We ran r2SCAN+rVV10 on one H2O molecule in amorphous H12Si108 (a-Si:H, 10 at.% H) (at one cell's bottleneck, in a ring of 8 Si atoms, centred 1.77 Å from the nearest atom of the undisturbed glass, closest contact O to Si 1.91 Å, at the transition state) (remark: a learned potential made the glass; bonds of the glass change; for the intact gas, which may also react with the glass; a lower path may be missing) and found that its sum of the net Bader charges of the molecule's atoms is -0.25 e, its largest bond distance within the molecule is 1.001 angstrom, its greatest distance moved by any atom of the glass is 1.38 angstrom, its strain energy of the glass network is 1.06 eV and its strain energy remaining after removal of the gas is 0.23 eV.

We ran r2SCAN+rVV10 on one NH3 molecule in vitreous Si4O5N2 (at one cell's bottleneck, in a ring of 7 Si, 2 N and 5 O atoms, centred 1.79 Å from the nearest atom of the undisturbed glass, closest contact N to Si 1.80 Å, at the transition state) (remark: a learned potential made the glass; bonds of the glass change) and found that its sum of the net Bader charges of the molecule's atoms is 0.01 e, its largest bond distance within the molecule is 1.025 angstrom, its greatest distance moved by any atom of the glass is 0.56 angstrom and its strain energy of the glass network is 2.47 eV.